## TaN (tantalum nitride) (P-62m, No. 189), vacancy-mediated migration of Mo, substitutional on the Ta site, paired with V_Ta
PBEsol on r2SCAN geometries results
remark: not checked against measurements; may not be converged with the cell's size
binding energy of the solute–vacancy pair (positive values mean binding): 0.37 eV

## the reaction AlCl2F* → AlCl2* + F* on Al-terminated D023-ZrAl3(110)
RPBE//rev-vdW-DF2 results
remark: this method puts whole depositions too far uphill
ΔrE for separately adsorbed species: 0.21 eV

## AlN2Ti (I41/amd, No. 141), bromine trapped by the aluminum vacancy, Br next to 6 N, 3 Ti and 1 Al, with one Ti shifted from its own site onto an Al site
r2SCAN results
closest Br-N contact: 2.23 Å
closest Br-Ti contact: 2.45 Å
closest Br-Al contact: 2.71 Å
Br–vacancy distance (vacancy on the nearest ideal Ti site): 0.51 Å

## Al/H co-doped Hf0.5Zr0.5O2 (antipolar o-phase, Pbca, 3.12% Al on cation sites, 1.56% H on anion sites), fully relaxed, single Zr16Hf15AlO63H SQS
r2SCAN results
remark: not checked against measurements
energy relative to the polar orthorhombic Pca2_1 phase: -5.1 meV per formula unit

## aqueous cleavage of the Si-Si bond of SiH2-Si on an edge of a ten-atom cage cut from silicon and capped with H, as on a (100) face (a cluster model of silicon) by acid hydrolysis with H3O⁺, direct mechanism with no adduct intermediate, 3 additional explicit waters, etchant concentration 1 mol/L
r2SCAN-D4/SMD//B3LYP-D4 results
remark: this method missed its lab check; the change with temperature is unreliable; probably too high, as the hydronium must stay beside the bond
log₁₀(k_TST/s⁻¹) per bond (80 °C, [etchant] = 1 M): -13.3
log₁₀(k_TST/s⁻¹) per bond (160 °C, [etchant] = 1 M): -10.3

## GaSb (gallium antimonide), Sb on the Ga site (Sb_Ga), charge 0, atom: Ga with 4 Sb at 2.65 Å, 4.4 Å from the defect
PBEsol ΔSCF on r2SCAN geometries results
remark: such values missed their lab check, which had only other elements; one k-point can split like atoms by about 0.3 eV
Ga 2p XPS chemical shift relative to the defect-free host: 0.08 eV

## a single F adatom on Mo(100)
PBEsol results
remark: the same calculation in r2SCAN+rVV10 missed its lab check on barriers; a lower route may have been missed
lowest hopping diffusion barrier: 0.209 eV

## 4H-silicon carbide, Si-site Fe (Fe_Si), at the h site of Si, total magnetic moment 4 μ_B for q = 0 and 5 μ_B for q = -1
HISS results
remark: such barriers missed their lab check, and real ones can be far lower
Marcus activation energy for hole capture by the defect in charge state -1: 0.36 eV